Simulation summary

formula	symmetry	theory	remark	result	observed
Mn3Co8Si5	Pm-3m	r2SCAN	-	E_form -0.5 eV/atom	-
Ca3RhO6	R-3	r2SCAN	-	CBM effective mass 6.10 mₑ	-
ZrGeTeSe3	Cmc21	r2SCAN+rVV10	-	ΔE_hull 15 meV per atom; E_coh 4.30 eV/atom; density 5.66 g/cm³; ΔHf (incl. SOC) -0.854 eV/atom	-
In8Bi3	C2/m	r2SCAN+rVV10	-	bandwidth of hyperbolic dispersion 0.00 eV; average interband ε₂ between 800 and 2500 nm 64	-
Ag3ZnGa7	C2/m	r2SCAN	-	unscreened intraband plasma energy 6.21 eV; minimum Drude plasma frequency over polarization directions 5.59 eV; lowest volume plasmon energy Ep 12.40 eV; plasmonic quality factor −ε1/ε2 at 633 nm 0.91; fraction of incident sunlight absorbed by an opaque specimen 21 %; visible light transmittance of a 10 nm film 14 %	-
GdRhPt	Imma	r2SCAN	-	average interband ε₂ between 800 and 2500 nm 39	-
Ti4GeC2Sb	P-6m2	r2SCAN	-	C_abs/V of a small sphere in water (400–700 nm) 15 μm²/μm³; C_abs/V of a small sphere in water (700–1350 nm) 6.3 μm²/μm³	-
K3Ge2Nb3O13	P-62m	r2SCAN	-	ΔE_hull 28 meV per atom; E_coh 5.64 eV/atom; density 4.30 g/cm³	density 4.19 g/cm³ (hexagonal, powder)
PrNdH2I4	P-6m2	r2SCAN+rVV10	4f levels left out	ΔE_hull 1 meV per atom; density 5.74 g/cm³; ΔHf (incl. SOC) -1.426 eV/atom	-
Ag4Au8Sb	Pmm2	r2SCAN	-	Sb 5p orbital occupancy per atom 3.5; band center ε_5p − EF of occupied Sb states -3.46 eV	-
WPd4Au	Pmmm	r2SCAN	-	bulk modulus 207 GPa	-
Hf2Cu7	C2/m	r2SCAN	-	electronic density of states N(EF) with SO coupling 0.54 per eV per atom; cohesion energy calculated with SO coupling 4.54 eV/atom	-